DFT results

PBEsol gives Cs2InH5 in P4/mmm an elastic tensor component C13 of 10.23 GPa, an elastic tensor component C33 of 49.77 GPa, an elastic tensor component C44 of 16.14 GPa, an isotropic Poisson ratio (VRH) of 0.203, a speed of sound (longitudinal, polycrystalline) of 2.987 km s⁻¹ and a polycrystalline transverse sound velocity of 1.823 km s⁻¹.

PBEsol predicts that Fe7Pt3PdNi3 in P4mm (lattice fixed to that of Fe7Co3PdNi3) has an elastic tensor component C13 of 292.8 GPa, an elastic tensor component C33 of 443.6 GPa, an elastic tensor component C44 of 200.8 GPa, a highest spin moment of any atom of 2.705 Bohr magnetons, an isotropic Poisson ratio (VRH) of 0.319 and a speed of sound (longitudinal, polycrystalline) of 6.289 km s⁻¹.

r2SCAN+D3(BJ) predicts that COSe in R3m (on the lattice of COS) has an elastic tensor component C13 of 3.68 GPa, an elastic tensor component C33 of 59.20 GPa, an elastic tensor component C44 of 4.13 GPa and an isotropic Poisson ratio (VRH) of 0.279.

PBEsol predicts that AgCdAsS4 in I-4 has an elastic tensor component C13 of 27.83 GPa, an elastic tensor component C33 of 43.88 GPa, an elastic tensor component C44 of 16.79 GPa, an isotropic Poisson ratio (VRH) of 0.324, a speed of sound (longitudinal, polycrystalline) of 3.309 km s⁻¹ and a polycrystalline transverse sound velocity of 1.687 km s⁻¹.

r2SCAN gives Ni5Au in P4/mmm an elastic tensor component C13 of 172.5 GPa, an elastic tensor component C33 of 226.1 GPa, an elastic tensor component C44 of 104.4 GPa, a highest spin moment of any atom of 0.800 Bohr magnetons, an isotropic Poisson ratio (VRH) of 0.334 and a speed of sound (longitudinal, polycrystalline) of 5.098 km s⁻¹.

r2SCAN gives Ir2CoAl4 in P4/mmm (lattice fixed to that of Cu2CoAl4) an elastic tensor component C13 of 195.1 GPa, an elastic tensor component C33 of 292.2 GPa, an elastic tensor component C44 of 99.85 GPa, a highest spin moment of any atom of 0.756 Bohr magnetons, an isotropic Poisson ratio (VRH) of 0.342 and a speed of sound (longitudinal, polycrystalline) of 5.821 km s⁻¹.

PBEsol predicts that Fe9Co2Ni in P4/mmm has an elastic tensor component C13 of 173.5 GPa, an elastic tensor component C33 of 302.9 GPa, an elastic tensor component C44 of 142.6 GPa, a highest spin moment of any atom of 2.609 Bohr magnetons, an isotropic Poisson ratio (VRH) of 0.295 and a speed of sound (longitudinal, polycrystalline) of 6.347 km s⁻¹.

PBEsol gives CrRh6Pt in P4/mmm an elastic tensor component C13 of 195.3 GPa, an elastic tensor component C33 of 444.0 GPa, an elastic tensor component C44 of 194.0 GPa, a highest spin moment of any atom of 1.198 Bohr magnetons, an isotropic Poisson ratio (VRH) of 0.257 and a speed of sound (longitudinal, polycrystalline) of 6.130 km s⁻¹.

PBEsol predicts that NaBaAgSnS4 in I-4 has an elastic tensor component C13 of 26.29 GPa, an elastic tensor component C33 of 47.37 GPa, an elastic tensor component C44 of 13.85 GPa, an isotropic Poisson ratio (VRH) of 0.340, a speed of sound (longitudinal, polycrystalline) of 3.732 km s⁻¹ and a polycrystalline transverse sound velocity of 1.838 km s⁻¹.

PBEsol predicts that PbGeTeO6 in P-6c2 has an elastic tensor component C13 of 59.36 GPa, an elastic tensor component C33 of 130.9 GPa, an elastic tensor component C44 of 31.64 GPa, an isotropic Poisson ratio (VRH) of 0.322, a speed of sound (longitudinal, polycrystalline) of 5.034 km s⁻¹ and a polycrystalline transverse sound velocity of 2.579 km s⁻¹.

r2SCAN gives ZrMn6GaSi5 in P-6m2 an elastic tensor component C13 of 70.62 GPa, an elastic tensor component C33 of 373.8 GPa, an elastic tensor component C44 of 110.6 GPa, a highest spin moment of any atom of 2.323 Bohr magnetons, an isotropic Poisson ratio (VRH) of 0.208 and a speed of sound (longitudinal, polycrystalline) of 7.344 km s⁻¹.

PBEsol predicts that ordered ZnS0.25Se0.5Te0.25 in P-4m2 has an elastic tensor component C13 of 52.37 GPa, an elastic tensor component C33 of 86.29 GPa, an elastic tensor component C44 of 37.89 GPa, an isotropic Poisson ratio (VRH) of 0.308, a speed of sound (longitudinal, polycrystalline) of 4.411 km s⁻¹ and a polycrystalline transverse sound velocity of 2.324 km s⁻¹.